{"formula": "Ge2La4Sb", "sg": "#122", "xc": "r2SCAN", "D(EF) with spin-orbit interaction [per eV per atom]": 0.83}
{"formula": "V12Rh3Pt", "sg": "Pmmm", "xc": "r2SCAN", "D(EF) with spin-orbit interaction [per eV per atom]": 0.72, "cohesion energy calculated with SO coupling [eV atom⁻¹]": 5.18}